{"formula": "LaYAl2O6", "sg": "P4/mmm, #123", "case": "+1.6% uniaxial strain along [001]", "xc": "SevenNet-l3i5 (machine-learned potential)", "remark": "without LO-TO splitting", "maximum zone-center phonon frequency (no LO-TO splitting) [cm⁻¹]": 756}
{"formula": "SrCaFeTaO6", "sg": "F-43m, #216", "xc": "MACE-MPA-0 (machine-learned potential)", "remark": "without LO-TO splitting", "maximum zone-center phonon frequency (no LO-TO splitting) [cm⁻¹]": 781}